DFT results

the reaction Ru(chd)(CO)3* → Ru(chd)(CO)2* + CO* on Al-terminated RuAl(100) precovered with 16.1 H per nm² (1.61 nm² cell, chd: 1,3-cyclohexadiene) was studied in rev-vdW-DF2 (remark: the saddle has no imaginary mode on a rigid slab; the saddle is mainly another motion than the bond's breaking), where its Ru–C distance in the transition state, breaking bond equals 3.35 angstrom, its q_Bader(ads) at the TS equals -2.95 e and its ΔZPE‡ (forward) equals -0.05 eV. Within rev-vdW-DF2, the reaction Ru(CH2CHCHCH2)(PhEt)* → Ru(PhEt)* + CH2CHCHCH2* on Ru(0001) precovered with 1.3 PhEt per nm² (1.59 nm² cell, PhEt: ethylbenzene) (remark: the barrier may be far too high, as the path may not begin at the reactant's lowest pose; DFT didn't follow the whole path) is found to have a Ru–C distance in the transition state, breaking bond of 3.09 angstrom, an imaginary frequency of the transition state (magnitude, rigid slab) of 58 cm⁻¹, a q_Bader(ads) at the TS of -0.94 e and a ΔZPE‡ (forward) of -0.07 eV.